First-principles data

Compound; Space group; Case; Functional; Remark; Result
GaAs; F-43m; ordered substitutional alloy with Sb occupying 1/4 of the As sites, neutral Ga4As3Sb cell of symmetry P-43m, in shear on (111) along [11-2], other stresses relaxed; r2SCAN; on a k-mesh that may miss the band edges; "calculated bandgap Eg under 0% shear deformation (lowest empty minus highest filled level, zero when the guest atom adds free electrons or holes) 0.40 eV; calculated bandgap Eg under 1.4% shear deformation (lowest empty minus highest filled level, zero when the guest atom adds free electrons or holes) 0.35 eV; calculated bandgap Eg under 3.5% shear deformation (lowest empty minus highest filled level, zero when the guest atom adds free electrons or holes) 0.28 eV; calculated bandgap Eg under 7% shear deformation (lowest empty minus highest filled level, zero when the guest atom adds free electrons or holes) 0.19 eV; calculated bandgap Eg under 10.5% shear deformation (lowest empty minus highest filled level, zero when the guest atom adds free electrons or holes) 0.17 eV; calculated bandgap Eg under 14% shear deformation (lowest empty minus highest filled level, zero when the guest atom adds free electrons or holes) 0.16 eV"
trigonal SiO2; P3121; α-quartz structure, in biaxial tension in (0001), equal strains in the plane, free along its normal; r2SCAN; on a k-mesh that may miss the band edges; "calculated band gap at 12% biaxial strain 5.59 eV; calculated band gap at 14% biaxial strain 5.31 eV; calculated band gap at 16% biaxial strain 4.99 eV; calculated band gap at 18% biaxial strain 4.61 eV; calculated band gap at 20% biaxial strain 4.21 eV; calculated band gap at 22% biaxial strain 3.79 eV"
AlN; P63mc; ordered substitutional alloy with Sn occupying 1/8 of the Al sites, wurtzite structure, neutral Al7SnN8 cell of symmetry P3m1, in tension along [0001], other stresses relaxed; r2SCAN; "run without spin, though a magnetic state lies lower at the highest stress; on a k-mesh that may miss the band edges"; "calculated Eg at a tensile strain of 0% (highest filled to lowest empty state, 0 if the impurity supplies carriers) 0.00 eV; calculated Eg at a tensile strain of 1% (highest filled to lowest empty state, 0 if the impurity supplies carriers) 0.00 eV; calculated Eg at a tensile strain of 2.5% (highest filled to lowest empty state, 0 if the impurity supplies carriers) 0.00 eV; calculated Eg at a tensile strain of 5% (highest filled to lowest empty state, 0 if the impurity supplies carriers) 0.00 eV; calculated Eg at a tensile strain of 7.5% (highest filled to lowest empty state, 0 if the impurity supplies carriers) 0.00 eV; calculated Eg at a tensile strain of 10% (highest filled to lowest empty state, 0 if the impurity supplies carriers) 0.00 eV"
Si; Fd-3m; ordered substitutional alloy with Ge occupying 1/16 of the Si sites, neutral Si15Ge cell of symmetry F-43m, in shear on (111) along [11-2], other stresses relaxed; r2SCAN; on a k-mesh that may miss the band edges; "calculated bandgap Eg under 0% shear deformation (lowest empty minus highest filled level, zero when the guest atom adds free electrons or holes) 0.73 eV; calculated bandgap Eg under 1.4% shear deformation (lowest empty minus highest filled level, zero when the guest atom adds free electrons or holes) 0.63 eV; calculated bandgap Eg under 3.5% shear deformation (lowest empty minus highest filled level, zero when the guest atom adds free electrons or holes) 0.44 eV; calculated bandgap Eg under 7% shear deformation (lowest empty minus highest filled level, zero when the guest atom adds free electrons or holes) 0.10 eV; calculated bandgap Eg under 10.5% shear deformation (lowest empty minus highest filled level, zero when the guest atom adds free electrons or holes) 0.00 eV; calculated bandgap Eg under 14% shear deformation (lowest empty minus highest filled level, zero when the guest atom adds free electrons or holes) 0.00 eV"
(101) boundary between rutile TiO2 grains tilted symmetrically about [010]; -; -; HSE06; "from thin grains and few k-points, so it can be tenths of an eV off; may depend on the cell's size; a lower structure may exist"; "calculated bandgap 3.54 eV; E_HOMO − E_VBM,bulk -0.06 eV; lowest unoccupied state relative to the bulk CB minimum 0.07 eV"
free-standing monolayer WSe2 (2H) under 2% biaxial compression; -; -; dielectric-dependent range-separated hybrid r2SCAN; -; calculated bandgap 2.67 eV
cubic C; Fd-3m; in tension along [110], other stresses relaxed; HSE06 on r2SCAN geometries; "past the first instability in r2SCAN; on a coarse k-mesh that may miss the band edges"; bandgap at the r2SCAN peak stress 0.26 eV
GaN; P63mc; ordered substitutional alloy with Cd occupying 1/8 of the Ga sites, wurtzite structure, neutral Ga7CdN8 cell of symmetry P3m1, in shear on (10-10) along [-12-10], other stresses relaxed; r2SCAN; "run without spin, though a magnetic state lies lower at the highest stress; on a k-mesh that may miss the band edges"; "calculated bandgap Eg under 0% shear deformation (lowest empty minus highest filled level, zero when the guest atom adds free electrons or holes) 0.00 eV; calculated bandgap Eg under 1.4% shear deformation (lowest empty minus highest filled level, zero when the guest atom adds free electrons or holes) 0.00 eV; calculated bandgap Eg under 3.5% shear deformation (lowest empty minus highest filled level, zero when the guest atom adds free electrons or holes) 0.00 eV; calculated bandgap Eg under 7% shear deformation (lowest empty minus highest filled level, zero when the guest atom adds free electrons or holes) 0.00 eV; calculated bandgap Eg under 10.5% shear deformation (lowest empty minus highest filled level, zero when the guest atom adds free electrons or holes) 0.00 eV; calculated bandgap Eg under 14% shear deformation (lowest empty minus highest filled level, zero when the guest atom adds free electrons or holes) 0.00 eV"
cubic MgO; Fm-3m; in shear on (001) along [100], other stresses relaxed; HSE06 on r2SCAN geometries; on a coarse k-mesh that may miss the band edges; bandgap at the r2SCAN peak stress 4.74 eV
cubic ZnSe; F-43m; cleavage fracture on (110) planes, cut between atomic planes 2.00 Å apart, with Zn and Se outermost on both sides; r2SCAN; on a k-mesh that may miss the band edges; "calculated band-gap energy at an unrelaxed cleavage opening of 0.15 Å 1.80 eV; calculated band-gap energy at an unrelaxed cleavage opening of 0.3 Å 1.75 eV; calculated band-gap energy at an unrelaxed cleavage opening of 0.45 Å 1.71 eV; calculated band-gap energy at an unrelaxed cleavage opening of 0.6 Å 1.67 eV; calculated band-gap energy at an unrelaxed cleavage opening of 0.8 Å 1.62 eV; calculated band-gap energy at an unrelaxed cleavage opening of 1.05 Å 1.56 eV"
free-standing monolayer PdS2 (pentagonal); -; -; r2SCAN+rVV10 + SOC; -; calculated bandgap 1.41 eV
rhombohedral Al2O3; R-3c; corundum-type structure, in compression along [10-10], other stresses relaxed; r2SCAN; on a k-mesh that may miss the band edges; "calculated band gap at 0% compressive strain 7.19 eV; calculated band gap at 0.8% compressive strain 7.25 eV; calculated band gap at 2% compressive strain 7.27 eV; calculated band gap at 4% compressive strain 7.25 eV; calculated band gap at 6% compressive strain 7.18 eV; calculated band gap at 8% compressive strain 7.03 eV"
hexagonal SiC; P63mc; 4H polytype, in shear on (10-10) along [-12-10], other stresses relaxed; HSE06 on r2SCAN geometries; on a coarse k-mesh that may miss the band edges; bandgap at the r2SCAN peak stress 0.00 eV
InP; F-43m; in shear on (110) along [1-10], other stresses relaxed; HSE06 on r2SCAN geometries; on a coarse k-mesh that may miss the band edges; bandgap at the r2SCAN peak stress 0.00 eV
rhombohedral TaLiO3; R3c; LiNbO3-type structure, in shear on (0001) along [-1100], other stresses relaxed; r2SCAN; "past the first instability in r2SCAN; on a coarse k-mesh that may miss the band edges"; bandgap at the r2SCAN peak stress 4.65 eV
(-301) twin boundary in monoclinic HfO2; -; -; r2SCAN; "from thin grains and few k-points, so it can be tenths of an eV off; the two grains' band edges are offset, which narrows the gap; a lower structure may exist"; calculated bandgap 4.13 eV
monoclinic Ga2O3; C2/m; β-gallia-type structure, axes b < c < a, β = 104°, in tension along [010], other stresses relaxed; HSE06 on r2SCAN geometries; "past the first instability in r2SCAN; on a coarse k-mesh that may miss the band edges"; bandgap at the r2SCAN peak stress 3.26 eV
CdTe; F-43m; in tension along [100], other stresses relaxed; HSE06 on r2SCAN geometries; "past the first instability in r2SCAN; on a coarse k-mesh that may miss the band edges"; bandgap at the r2SCAN peak stress 0.00 eV
free-standing monolayer SnS (puckered); -; -; dielectric-dependent range-separated hybrid r2SCAN; -; calculated bandgap 3.08 eV
rhombohedral NbLiO3; R3c; LiNbO3-type structure, in shear on (11-20) along [1-100], other stresses relaxed; HSE06 on r2SCAN geometries; on a coarse k-mesh that may miss the band edges; bandgap at the r2SCAN peak stress 4.60 eV
cubic Ge; Fd-3m; in hydrostatic tension; r2SCAN; on a k-mesh that may miss the band edges; "calculated bandgap under an average linear strain of 0% 0.31 eV; calculated bandgap under an average linear strain of 0.8% 0.00 eV; calculated bandgap under an average linear strain of 2% 0.00 eV; calculated bandgap under an average linear strain of 4% 0.00 eV; calculated bandgap under an average linear strain of 6% 0.00 eV; calculated bandgap under an average linear strain of 8% 0.00 eV"
free-standing monolayer 2H-WS2; -; -; HSE06; -; calculated bandgap 2.36 eV
Σ5 (210)[001] symmetric tilt grain boundary in rutile SnO2; -; -; HSE06; "from thin grains and few k-points, so it can be tenths of an eV off; the two grains' band edges are offset, which narrows the gap; may depend on the cell's size"; "calculated bandgap 2.77 eV; E_HOMO − E_VBM,bulk -0.01 eV; lowest unoccupied state relative to the bulk CB minimum -0.12 eV"
free-standing monolayer BiOCl; -; -; dielectric-dependent range-separated hybrid r2SCAN; -; calculated bandgap 4.93 eV